At the r2SCAN+U+rVV10 level, (NH₄)₂Ni(SO₄)₂·6H₂O in P2₁/c shows a nearest-neighbour bond length d(H–O) of 0.98 Å, a nearest-neighbour bond length d(N–H) of 1.02 Å, a nearest-neighbour bond length d(S–O) of 1.47 Å and a nearest-neighbour bond length d(Ni–O) of 2.04 Å.

According to r2SCAN+rVV10, Br₆CdPa in C2/m has an electron effective mass parallel to the layers of 1.4 m₀, an electron DOS mass mde of 2.0 m₀, an effective density of states for electrons at room temperature of 7.1e+19 cm^-3, an E(next same-spin CB) − E(lowest CB) of 0.18 eV, an energy offset to the CBM of the other spin channel of 0.42 eV and a m*_DOS,h of 23 m₀.

According to r2SCAN+rVV10, CuTe₂Y₃ in C2/m has a n(Te 5p) per atom summed over filled states of 4.5 and a DOS-weighted average of E − EF over occupied Te 5p states of -3.93 eV.

At the DFT-r2SCAN level, Ca3InSn3 in C2/m (remark: elastically unstable) shows a C46 of -17.3 GPa.